Calculated properties

Formula & Case & Method & Remark & Result \\
\hline
Pd_2/O-TiN(111) (full O layer on the next N sites) & lowest-energy structure found, unreacted with the surface & RPBE & the same calculation in r2SCAN+rVV10 missed its lab check; this method wrongly makes the bulk metal magnetic; an idealized termination & energy per atom relative to the bulk metal 2.11 eV \\
Re5/MoS$_{2}$ monolayer, freestanding, with 1 in 16 top S atoms vacant & lowest-energy structure found, unreacted with the surface & rev-vdW-DF2 & the same calculation in r2SCAN+rVV10 missed its lab check; rests on an intact structure that is metastable against reacting with the surface & energy per atom relative to the bulk metal 2.65 eV; binding energy per atom against free atoms (positive if bound) 5.43 eV \\